r²SCAN+rVV10 run on amorphous SiO2 with 4.1 OH per nm², band of the skeletal bend at Si bonded to C and three O (the higher in wavenumber of 2 such; one mode per cell) at the reacting site after the step O-H* + SiPh(OMe)3 → O-SiPh(OMe)2* + MeOH, 1.5 nm² cell (remark: one small patch, and a learned potential made the glass; the product may have lower forms; less sure, as it couples to atoms that were held) finished: participation of the named motion in the band = 21 %